Y-Zr-Rh compound YZr2Rh3 (space group No. 123) by vdW-DF2 → volume 20.0 A^3/atom
Y2CN2O2 (space group No. 164) by LDA → volume 13.2 A^3/atom
AgAuSe2 (silver gold selenide) (space group No. 12) by r²SCAN → volume 23.2 A^3/atom
Sn3Ge4C (space group No. 156), at 6 GPa by SevenNet-0 (machine-learned potential) (remark: doubtful: it relaxed to a cell whose proportions differ from the given one's by over 8%) → volume 22.1 A^3/atom